First-principles data

## monoclinic RbPCl₄ [C2/m]
r2SCAN+rVV10 results
formation energy: -1.28 eV per atom

## monoclinic RnF₄ [P2₁/c]
r2SCAN+rVV10 results
formation energy: -1.08 eV per atom

## orthorhombic CuP₄S₃Br [Cmce]
r2SCAN+rVV10 results
formation energy: -0.25 eV per atom

## tetragonal La₂Ir₃ZnGa₄ [P-4m2]
r2SCAN results
formation energy: -0.71 eV per atom

## monoclinic C₁₀H₈F₆N₈O [Cc]
r2SCAN+rVV10 results
formation energy: -0.53 eV per atom

## PdAu3Sn4 [P2/c]
r2SCAN results
formation energy: -0.15 eV per atom

## monoclinic KCu₄F₈ [C2/m]
r2SCAN results
formation energy: -1.89 eV per atom

## hexagonal Ni₃Si [P6₃/mmc]
r2SCAN results
formation energy: -0.41 eV per atom
lab value: Ni3Si (Pm-3m): formation enthalpy = -0.3863 eV/atom (298 K)

## W6AlSi [Pm-3]
r2SCAN results
formation energy: -0.08 eV per atom

## tetragonal Y₂MnPt₃Ge₄ [P-4m2]
r2SCAN results
formation energy: -0.89 eV per atom

## Tl2AgGaF6 [Fm-3m]
r2SCAN results
formation energy: -2.23 eV per atom

## rhombohedral Cs₂LiGa₃F₁₂ [R-3m]
r2SCAN results
formation energy: -3.04 eV per atom

## triclinic SrGa [P-1]
r2SCAN results
formation energy: -0.47 eV per atom

## orthorhombic PbSO₃ [Pnma]
r2SCAN results
formation energy: -1.40 eV per atom
lab value: formation enthalpy = -657 kJ/mol (298.15 K)

## Sr2TbPaS6 [P21/c]
r2SCAN+rVV10 results
formation energy: -2.26 eV per atom

## monoclinic CuZnGe₂O₆ [C2/c]
r2SCAN+U results
formation energy: -1.63 eV per atom

## RhPdGa2 [C2/m]
r2SCAN results
formation energy: -0.65 eV per atom

## orthorhombic CsPuSF₂ [Cmcm]
r2SCAN results
formation energy: -3.01 eV per atom

## MgCoMn3O8 [R-3m]
r2SCAN+U results
formation energy: -1.95 eV per atom

## tetragonal La₂Au₄InSi₃ [P-4m2]
r2SCAN results
formation energy: -0.68 eV per atom

## orthorhombic Ta₃Al₅ [Cmmm]
r2SCAN results
formation energy: -0.27 eV per atom

## Zn5Co19O32 [R3m]
r2SCAN+U results
formation energy: -1.39 eV per atom

## orthorhombic K₃TlTe₄ [Immm]
r2SCAN+rVV10 results
formation energy: -0.74 eV per atom

## hexagonal AgZn₃ [P-6m2]
r2SCAN results
formation energy: -0.02 eV per atom
lab value: AgZn3 (P63/mmc): formation enthalpy = -21.8 kJ/mol, or -0.0564 eV/atom (298 K)

## orthorhombic La₂RhPtGe₄ [Amm2]
r2SCAN results
formation energy: -0.97 eV per atom

## hexagonal MgWB₄ [P6/mmm]
r2SCAN results
formation energy: -0.26 eV per atom

## cubic Cs₂CdZnF₆ [Fm-3m]
r2SCAN results
formation energy: -2.75 eV per atom

## V12CrGa3 [Pmmm]
r2SCAN results
formation energy: -0.18 eV per atom

## Ce5Hf2O12 [C2/m]
r2SCAN+U results
formation energy: -3.86 eV per atom

## triclinic C₁₇H₂₀O₃ [P-1]
r2SCAN+rVV10 results
formation energy: -0.20 eV per atom

## rhombohedral CsIrCl₆ [R-3m]
r2SCAN+rVV10 results
formation energy: -1.06 eV per atom

## monoclinic C₇H₇CuNO₆ [C2/c]
r2SCAN+rVV10 results
formation energy: -0.61 eV per atom